- sillimanite-type lithium zinc fluorosulfate: HSE06 calculated band gap 6.70 eV
- Hf2Fe2RhIrAl2 (P-4m2): r²SCAN calculated band gap 0.28 eV